Simulation summary

SnV2WO8 (tin vanadium tungsten oxide) (space group Cmmm, no. 65)
functional: r²SCAN+U
largest local spin moment inside an integration sphere: 1.51 μB